DFT results

Task: estimate the DFT (r2SCAN) result for CsHgBiF6 [P3].
Answer: lowest Γ-point phonon frequency excluding acoustic modes (imaginary reported as negative) 49.38 cm⁻¹, average high-frequency dielectric constant 3.167, n_avg (long-wavelength limit, mean over directions) 1.780 and Δn (ne − no) 0.084

Q: What does hybrid DFT (HSE06) give for CuAuSrSi₂ [#119] (+1.6% uniaxial strain along [001], other dimensions held)?
A: The lowest Γ-point phonon frequency excluding acoustic modes (imaginary reported as negative) is 73.88 cm⁻¹.

Task: estimate the DFT (PBEsol) result for ZnPt₂Au [#119] (-3% biaxial strain in the (001) plane).
Answer: lowest Γ-point phonon frequency excluding acoustic modes (imaginary reported as negative) 86.09 cm⁻¹

Task: estimate the DFT (r2SCAN) result for rhombohedral NbKO₃ (+1% uniaxial strain along [1-100]) (remark: doubtful: the cells may differ in a second way, such as a distortion that only some of them made, so their differences needn't come from the stated change).
Answer: lowest Γ-point phonon frequency excluding acoustic modes (imaginary reported as negative) 183.3 cm⁻¹, isotropic average of the lattice thermal conductivity tensor at 300 K 8.842 W/(m·K), basal-plane (⊥ c) lattice thermal conductivity at T = 300 K 8.631 W/(m·K), c-axis κ_lat at 300 K 9.264 W/(m·K) and mean phonon thermal conductivity κph at 300 K, excluding phonon-isotope scattering 8.893 W/(m·K)
In the lab, unstrained NbKO3 (orthorhombic, Amm2) shows a thermal conductivity of 4 W/(m K).

Q: What does PET-OMat-S (machine-learned potential) give for Zn₃Al [#166] (+1.5% biaxial strain in the (0001) plane)?
A: The lowest Γ-point phonon frequency excluding acoustic modes (imaginary reported as negative) is 91.66 cm⁻¹.

Q: What does DFT (r2SCAN) give for CuAu-ordered AlGaAs₂?
A: The lowest Γ-point phonon frequency excluding acoustic modes (imaginary reported as negative) is 89.77 cm⁻¹, the isotropic average of the lattice thermal conductivity tensor at 300 K is 44.16 W/(m·K), the basal-plane (⊥ c) lattice thermal conductivity at T = 300 K is 45.87 W/(m·K), the c-axis κ_lat at 300 K is 40.75 W/(m·K) and the mean phonon thermal conductivity κph at 300 K, excluding phonon-isotope scattering is 45.03 W/(m·K).
Experiment gives Al0.5Ga0.5As (alloy, F-43m) a thermal conductivity of 11 W/(m K) (alloy).

Q: What does PET-OMat-S (machine-learned potential) give for Al₃AsSb₂ [#156]?
A: The lowest Γ-point phonon frequency excluding acoustic modes (imaginary reported as negative) is 45.91 cm⁻¹.

Q: What does r2SCAN+D3(BJ)-ATM give for cubic ZnS (+2.25% shear strain between [110] and [001])?
A: The lowest Γ-point phonon frequency excluding acoustic modes (imaginary reported as negative) is 276.5 cm⁻¹, the average high-frequency dielectric constant is 5.436 and the n_avg (long-wavelength limit, mean over directions) is 2.332.
As measured, unstrained ZnS (sphalerite, F-43m) has an electronic permittivity of 5.2 and a refractive index of 2.37 (at 589 nm).

Q: What does DFT (r2SCAN) give for Zn₄SnTe₂Se₃ [#8]?
A: The lowest Γ-point phonon frequency excluding acoustic modes (imaginary reported as negative) is 39.55 cm⁻¹, the average high-frequency dielectric constant is 8.070 and the n_avg (long-wavelength limit, mean over directions) is 2.841.

Q: What does DFT (r2SCAN) give for Au₂AgKSe₂ [#12]?
A: The lowest Γ-point phonon frequency excluding acoustic modes (imaginary reported as negative) is 40.10 cm⁻¹, the average high-frequency dielectric constant is 5.810 and the n_avg (long-wavelength limit, mean over directions) is 2.410.

Task: estimate the rVV10 result for Ge2Bi2Se5 [R3m].
Answer: lowest Γ-point phonon frequency excluding acoustic modes (imaginary reported as negative) 23.31 cm⁻¹

Task: estimate the PET-OMAD-S (machine-learned potential) result for MoPt2-type Pt₂W (+3% biaxial strain in the (001) plane, other dimensions held).
Answer: lowest Γ-point phonon frequency excluding acoustic modes (imaginary reported as negative) 92.65 cm⁻¹

Task: estimate the PET-MAD-S 1.6 (machine-learned potential) result for Mo₂O₃ [#167] (+1.5% uniaxial strain along [11-20], other dimensions held).
Answer: lowest Γ-point phonon frequency excluding acoustic modes (imaginary reported as negative) 194.5 cm⁻¹

Task: estimate the DFT (PBEsol) result for Sc4Ga3N7 [R3m].
Answer: lowest Γ-point phonon frequency excluding acoustic modes (imaginary reported as negative) 73.90 cm⁻¹

Q: What does r2SCAN+D3(BJ) give for NbSe₂Br₂ [#12] (on the lattice of NbSe2I2)?
A: The lowest Γ-point phonon frequency excluding acoustic modes (imaginary reported as negative) is 41.45 cm⁻¹.

Task: estimate the DFT (r2SCAN) result for BiBa₂K₂Sb [#115] (-0.75% biaxial strain in the (100) plane).
Answer: lowest Γ-point phonon frequency excluding acoustic modes (imaginary reported as negative) 29.48 cm⁻¹, average high-frequency dielectric constant 5.789 and n_avg (long-wavelength limit, mean over directions) 2.406

Task: estimate the DFT (LDA) result for AlInS₃ [#36].
Answer: lowest Γ-point phonon frequency excluding acoustic modes (imaginary reported as negative) 43.37 cm⁻¹

Q: What does DFT (PBEsol) give for BaNa2Y [P4/mmm]?
A: The lowest Γ-point phonon frequency excluding acoustic modes (imaginary reported as negative) is 34.53 cm⁻¹.

Task: estimate the DFT (r2SCAN) result for YB₂ [#139].
Answer: lowest Γ-point phonon frequency excluding acoustic modes (imaginary reported as negative) 170.9 cm⁻¹

Q: What does MACE-MPA-0 (machine-learned potential) give for Li₂SrSiTe₄ [#121] (+2.4% biaxial strain in the (001) plane)?
A: The lowest Γ-point phonon frequency excluding acoustic modes (imaginary reported as negative) is 38.23 cm⁻¹.

Task: estimate the SevenNet-0 (machine-learned potential) result for BiCdCsBr₆ [#149].
Answer: lowest Γ-point phonon frequency excluding acoustic modes (imaginary reported as negative) 27.17 cm⁻¹

Task: estimate the GAM result for Zn₂La₂PSbO₂ [#99] (+1.5% uniaxial strain along [100]).
Answer: lowest Γ-point phonon frequency excluding acoustic modes (imaginary reported as negative) 33.28 cm⁻¹

Task: estimate the Stillinger-Weber (force field) result for Cd₅S₂Te₃ [#44].
Answer: lowest Γ-point phonon frequency excluding acoustic modes (imaginary reported as negative) 51.32 cm⁻¹

Q: What does DFT (r2SCAN) give for SrBa₂O₃ [#63] (at 6 GPa)?
A: The lowest Γ-point phonon frequency excluding acoustic modes (imaginary reported as negative) is 97.95 cm⁻¹, the average high-frequency dielectric constant is 4.143 and the n_avg (long-wavelength limit, mean over directions) is 2.035.

Q: What does hybrid DFT (HSE06) give for Al₃NiRu₂ [#65]?
A: The lowest Γ-point phonon frequency excluding acoustic modes (imaginary reported as negative) is 165.3 cm⁻¹.

Q: What does DFT (PBEsol) give for Na3TeF [Pm-3m] (-2.4% biaxial strain in the (001) plane)?
A: The lowest Γ-point phonon frequency excluding acoustic modes (imaginary reported as negative) is 111.3 cm⁻¹.

Task: estimate the DFT (PBEsol) result for tetragonal SrHfO3 [I4/mcm] (-1.5% biaxial strain in the (110) plane).
Answer: lowest Γ-point phonon frequency excluding acoustic modes (imaginary reported as negative) -100.7 cm⁻¹, average high-frequency dielectric constant 4.489 and n_avg (long-wavelength limit, mean over directions) 2.119

Task: estimate the DFT (PBEsol) result for Ga₃InP₄ [#160].
Answer: lowest Γ-point phonon frequency excluding acoustic modes (imaginary reported as negative) 50.96 cm⁻¹

Q: What does DFT (r2SCAN) give for CdNaCs₂F₆ [#225] (+2.4% biaxial strain in the (001) plane)?
A: The lowest Γ-point phonon frequency excluding acoustic modes (imaginary reported as negative) is 67.23 cm⁻¹.

Task: estimate the DFT (PBEsol) result for NaBa4CuC2O10 [I-42m].
Answer: lowest Γ-point phonon frequency excluding acoustic modes (imaginary reported as negative) 32.95 cm⁻¹, average high-frequency dielectric constant 3.817, n_avg (long-wavelength limit, mean over directions) 1.954 and Δn (ne − no) -0.074

Q: What does DFT (PBEsol) give for Na₂FrAsS₄ [#121]?
A: The lowest Γ-point phonon frequency excluding acoustic modes (imaginary reported as negative) is 40.82 cm⁻¹, the average high-frequency dielectric constant is 3.984, the n_avg (long-wavelength limit, mean over directions) is 1.996 and the Δn (ne − no) is 0.025.

Q: What does DFT (r2SCAN) give for A15 IrTi₃ [#223] (+2.4% biaxial strain in the (001) plane)?
A: The lowest Γ-point phonon frequency excluding acoustic modes (imaginary reported as negative) is 103.6 cm⁻¹.